Simulation summary

At the LAK on r2SCAN geometries level, a Zn atom (bonded to 4 O; 3.22 Å from the defect) at an O vacancy with two H 4.1 and 4.2 Å away (charge 0; as two H on metals; the missing O was bonded to 4 In; the metals nearest to the vacant site are In at 2.3 Å, In at 2.6 Å, In at 2.6 Å, In at 2.8 Å and Zn at 3.0 Å) in a-In-Zn-O (cation ratio In:Zn = 1:2) (remark: such values missed their lab check; a learned potential made the glass) shows a ⁶⁷Zn quadrupolar coupling constant C_Q of 43.2 MHz.

At the HSE06 on r2SCAN geometries level, an O atom (bonded to 2 Ga and 1 Zn; 2.79 Å from the defect) at an O vacancy with one H 4.0 Å away (charge -1; as H on metal; the missing O was bonded to 2 Ga and 2 Zn; the metals nearest to the vacant site are Ga at 1.3 Å, Zn at 1.8 Å, Zn at 2.1 Å, Zn at 3.2 Å and Zn at 3.4 Å) in a-Ga-Zn-O (cation ratio Ga:Zn = 1:1) (remark: such values missed their lab check; a learned potential made the glass; metals trap two of the electrons; the sign means little, as η is near 1) shows a ¹⁷O C_Q of 4.87 MHz.

According to LAK on r2SCAN geometries, an In atom (bonded to 6 O; 3.45 Å from the defect) at interstitial H (charge +1; as a hydroxyl; nearest metals In at 2.6 Å, In at 2.7 Å, In at 2.8 Å, In at 2.9 Å and In at 3.1 Å) in a-In-Zn-O (cation ratio In:Zn = 5:1) (remark: such values missed their lab check, which had only other elements; a learned potential made the glass) has a quadrupole coupling constant C_Q of ¹¹⁵In of 102 MHz.

At the DFT (r2SCAN) level, a regular O atom near the interface of Al2O3 on cation-terminated In0.5Ga0.5As(001) (1.0 Å into the amorphous Al2O3 from interface 1, the upper cation-terminated (001) face of In0.5Ga0.5As against Al2O3, total charge +1, reaction: H in a bond of the channel → H on the interface's O) (remark: one path at one site in one model; only H's modes are counted, with one too many at the saddle; not checked against measurements) shows a ZPE correction to the forward barrier (H) of -0.053 eV, a zero-point vibrational energy (ZPVE) correction to the forward barrier height, deuterium case of -0.037 eV, a zero-point energy correction to the reverse barrier for hydrogen of -0.178 eV, a zero-point energy correction to the reverse barrier for deuterium of -0.126 eV, a zero-point energy of the products minus that of the reactants, with hydrogen of 0.126 eV and a ZPE correction to the reaction energy (D) of 0.089 eV.

At the rev-vdW-DF2 level, the band of the Zn-C stretch of CH2 bonded to C and Zn (one mode per cell) at the reacting site after the step ZnEt2 → ZnEt* + Et* on clean (111) surface of rhodium (A_cell = 1.0 nm²) (remark: the product may have lower forms) shows an average length of the stretching bonds of 1.976 Å.

According to DD-PBE0 on HSE06 geometries, S on O's site next to a vacancy of O in alpha-quartz SiO2 (P3221) (charge +1, spin 1/2, about C1 symmetry, nucleus: Si with 4 O at 1.58 to 1.81 Å, part of the defect, 4.5 Å from the atom with the most spin) (remark: this charge is never the stable one) has a Voronoi spin population of the atom of 0.001 electrons.

According to PBEsol on HSE06 geometries, Sr on Hf's site next to Ta on Hf's site in monoclinic HfO2 (P21/c) (charge 0, spin 1/2, about C1 symmetry, nucleus: Hf with 7 O at 2.03 to 2.23 Å, 3.09 Å from the atom with the most spin) has a Voronoi spin population of the atom of -0.003 electrons.

According to HSE06 on r2SCAN geometries, an O atom (bonded to 4 Zn; 3.05 Å from the defect) at an O vacancy (charge 0; the missing O was bonded to 4 Zn; nearest metals Zn at 1.4 Å, Zn at 1.4 Å, Zn at 1.7 Å, Zn at 3.1 Å and Zn at 3.4 Å) in amorphous Ga-Zn oxide (Ga:Zn = 1:2) (remark: such values missed their lab check; a learned potential made the glass) has a ¹⁷O C_Q of 1.61 MHz.

At the r2SCAN+rVV10 level, antipolar Pbca-ZrO2 with 6.25% of the host cations replaced by germanium and 6.25% by cerium (0 GPa, Zr28Ge2Ce2O64 quasirandom supercell, single configuration) shows an average Bader charge of Ge of 2.49 e, an average Bader charge of Zr of 2.69 e, an average Bader charge of Ce of 2.41 e and an average Bader charge of O of -1.33 e.

At the CCSD(T) with measured sublimation enthalpies and rev-vdW-DF2's formation energy of the solid level, the reaction 3/2 [Cu(Me-amd)]2(g) + 4 Al(CH3)3(g) → Cu3Al(s) + 3 Al(Me-amd)(CH3)2(g) + 6 CH3(g) (Me-amd: N,N'-dimethylacetamidinate) shows a reaction enthalpy at 298 K of 4.52 eV.

According to CCSD(T)//ωB97X-D3(BJ), the gas-phase dissociation SiF2(OtBu) → SiF2 + OtBu (remark: not checked against measurements) has a dissociation energy at 0 K of 2.99 eV.

According to harmonic transition-state theory on optB88-vdW//rev-vdW-DF2, the reaction HCN* → CH* + N* on Si-terminated NbSi2(10-12) precovered with 3.9 Si per nm² (1.53 nm² cell) (remark: the same calculation in rev-vdW-DF2 missed its lab check on clean surfaces' barriers; the surface itself rearranges; an adsorbed state may be short-lived; the search may have missed a lower arrangement of the layer) has a log10 of the reverse reaction rate per site in s⁻¹ at unit coverages and 300 °C of -5.5.